- Hg2ZnTeS2 (Imm2): PBE ΔHf -0.30 eV/atom
- ordered Ta₀.₅Nb₀.₅C (P-6m2): PBE (remark: doubtful: it includes the strain energy of another functional's geometry) ΔHf -0.47 eV/atom
- TlScSe₂ (R-3m): PBE (remark: doubtful: it includes the strain energy of another functional's geometry) ΔHf -1.31 eV/atom
- Al₄YN₅ (Immm): SevenNet-l3i5+D3(BJ) (machine-learned potential) ΔHf -1.30 eV/atom
- Al₆FeMo (C2/m): SevenNet-l3i5 (machine-learned potential) (remark: doubtful: it relaxed to a cell whose proportions differ from the given one's by over 8%) ΔHf -0.26 eV/atom
- WMoTe4 (Pmn21), sheet, 1 layer: LDA (remark: doubtful: it includes the strain energy of another functional's geometry) ΔHf -0.05 eV/atom
- GaAl₅N₆ (C2/m): PET-OMAD-S (machine-learned potential) ΔHf -1.18 eV/atom
- theta-Al₂O₃: MS2 (remark: doubtful: it includes the strain energy of another functional's geometry) ΔHf -3.23 eV/atom; vs experiment: Al2O3 (phase not stated): formation enthalpy = -1669.8 kJ/mol (298 K)